Computed values

| compound | symmetry | functional | result | measured |
|---|---|---|---|---|
| KInNb2B4O12 | Pc | DFT (r2SCAN) | modulus of rigidity 26 GPa; Young's modulus E 64 GPa | - |
| Mo3LiO2N2 | P21/m, monoclinic | DFT (r2SCAN) | modulus of rigidity 132 GPa; Young's modulus E 331 GPa | - |
| SnPt4 | P4/m, tetragonal | DFT (PBEsol) | modulus of rigidity 60 GPa; Young's modulus E 165 GPa | - |
| In2Zr5Te8 | C2/m | r²SCAN+rVV10 | modulus of rigidity 27 GPa; Young's modulus E 68 GPa | - |
| Hf5Sb3As | P63/mcm, hexagonal | DFT (r2SCAN) | modulus of rigidity 54.8 GPa; Young's modulus E 144 GPa | - |
| Ir4Mn5NaAs | P4/nmm, tetragonal | DFT (r2SCAN) | modulus of rigidity 78 GPa; Young's modulus E 189 GPa | - |
| PdNiMo | Pmmn, orthorhombic | DFT (r2SCAN) | modulus of rigidity 101 GPa; Young's modulus E 266 GPa | - |
| Tl3KCl4 | Im-3m, cubic | r²SCAN+rVV10 | modulus of rigidity 14 GPa; Young's modulus E 36 GPa | - |
| KNbTe2 | P63/mmc | r²SCAN+rVV10 | modulus of rigidity 32 GPa; Young's modulus E 80 GPa | - |
| Ru4Sr3O16 | P-4, tetragonal | DFT (r2SCAN) | modulus of rigidity 19 GPa; Young's modulus E 48 GPa | - |
| Pd2Ir3Ta | P-3m1, trigonal | DFT (r2SCAN) | modulus of rigidity 137 GPa; Young's modulus E 353 GPa | - |
| Sr3P4O13 | P-1 | DFT (r2SCAN) | modulus of rigidity 32 GPa; Young's modulus E 82 GPa | - |
| SiSe2 | P-3m1, trigonal | r²SCAN+rVV10 | modulus of rigidity 27 GPa; Young's modulus E 67 GPa | - |
| Sn2Hf3B3 | P-6m2, hexagonal | DFT (PBEsol) | modulus of rigidity 109 GPa; Young's modulus E 262 GPa | - |
| YAs | P63/mmc | r²SCAN+rVV10 | modulus of rigidity 17 GPa; Young's modulus E 48 GPa | - |
| AlGa4N5 | I-4, tetragonal | r²SCAN+rVV10 | modulus of rigidity 115 GPa; Young's modulus E 291 GPa | - |
| Rh5IrSe8 | P2 | DFT (r2SCAN) | modulus of rigidity 62 GPa | - |
| Ni2ScP2 | P-3m1, trigonal | DFT (r2SCAN) | modulus of rigidity 59 GPa; Young's modulus E 155 GPa | - |
| BiPd3 | Pmma, orthorhombic | DFT (r2SCAN) | modulus of rigidity 30 GPa; Young's modulus E 83 GPa | - |
| B-Ta2O5 | C2/c | r²SCAN+rVV10 | modulus of rigidity 79 GPa; Young's modulus E 199 GPa | Ta2O5 (phase not stated): shear modulus 58 GPa (effective C44 of textured sputtered film, surface acoustic waves), Young's modulus 133 GPa (film, dual ion beam sputtered) |
| SrCN2 | Pnnm, orthorhombic | DFT (r2SCAN) | modulus of rigidity 22 GPa; Young's modulus E 59 GPa | - |
| In4Rh5Ca | C2/m, monoclinic | DFT (PBEsol) | modulus of rigidity 70 GPa; Young's modulus E 182 GPa | - |
| Hf15Sc13N29 | P1, triclinic | r²SCAN+rVV10 | modulus of rigidity 185 GPa; Young's modulus E 445 GPa | - |
| Ag4Hg4V3O12(AsO4) | Pm | DFT (r2SCAN) | modulus of rigidity 15 GPa; Young's modulus E 39 GPa | - |
| Mn5Ga2Ge | P4/mmm | DFT (r2SCAN) | modulus of rigidity 54 GPa; Young's modulus E 134 GPa | - |
| Cd2TeO5 | C2/c | DFT (r2SCAN) | modulus of rigidity 37 GPa; Young's modulus E 101 GPa | - |
| BiGa2Rh6Mg3 | I4/mmm, tetragonal | DFT (r2SCAN) | modulus of rigidity 32 GPa; Young's modulus E 84 GPa | - |
| Be3W2Si | Cmcm, orthorhombic | DFT (r2SCAN) | modulus of rigidity 172 GPa; Young's modulus E 416 GPa | - |
| AgRu(SO4)2 | C2/m | DFT (r2SCAN) | modulus of rigidity 27 GPa; Young's modulus E 70 GPa | - |
| ZnZr6N | P-1, triclinic | DFT (r2SCAN) | modulus of rigidity 49 GPa; Young's modulus E 128 GPa | - |
| Nb2Ta3Ti2S2 | I4/mmm, tetragonal | DFT (r2SCAN) | modulus of rigidity 52 GPa; Young's modulus E 128 GPa | - |
| AlBe2Ir | Fm-3m, cubic | r²SCAN+rVV10 | modulus of rigidity 48 GPa; Young's modulus E 132 GPa | - |